First-principles data

Compound, Case, Theory, Remark, "Relative energy of the parent bulk polymorph, referenced to bulk monoclinic P21/c [meV per cation]"
a free-standing (001) film of 6 cation layers cut from polar orthorhombic (Pca21) HfO2, "polar axis c, with 1 H2O taken up on each face per 26 Å² cell, faces named by its polarization as cut", HSE06 on r2SCAN+rVV10 geometries, not checked against measurements, 72.4
unsupported (101) nanosheet comprising 2 cationic layers of t-Hf0.5Zr0.5O2 (P42/nmc), "indexed on a 3.6 × 3.6 × 5.2 Å cell, Hf and Zr in alternate planes, with 4 × (O replaced by 2 F) on each face per 45 Å² cell", r2SCAN on r2SCAN+rVV10 geometries, not checked against measurements, 114.1
a free-standing (111) film of 5 cation layers cut from cubic (Fm-3m) ZrO2, "in-plane lattice relaxed, with areas as cut, bare, held to its symmetry", PBEsol on r2SCAN+rVV10 geometries, not checked against measurements, 143.3